DFT results

YSbSe₄ (Pc) by HSE06+D3 -> net magnetic moment μ 0.00 μ_B/atom
nickel stannate (R3̄) by r2SCANh -> largest atom-resolved magnetic moment 1.71 μ_B, net magnetization 0.00 T, FM stabilisation energy against the most favourable competing order -2 meV per magnetic atom